According to PET-OMat-S (machine-learned potential), Cr3Pb3STe5 (Cm) has a G_VRH of 13.31 GPa, a Hill-averaged Young's modulus of 34.72 GPa, a Poisson's ratio (Voigt–Reuss–Hill average) of 0.304, a polycrystalline longitudinal elastic wave velocity v_l of 2.594 km/s, a polycrystalline shear wave velocity of 1.375 km/s and a θ_D from the mean sound velocity of 149.8 K.
At the PET-OMAD-S (machine-learned potential) level, YTiPt2 (P4/mmm) shows a G_VRH of 38.95 GPa, a Hill-averaged Young's modulus of 107.2 GPa, a C11 of 170.2 GPa, a C12 of 118.3 GPa, a C13 of 120.1 GPa and a C33 of 266.6 GPa.